Simulation summary

Q: What does HSE12s give for the (100) facet of Ta5Co [C2/m] (film thickness 9.6 Å)?
A: The spin polarization P close to the Fermi level is 6.99 % and the largest atomic spin magnetic moment is 2.012 μB.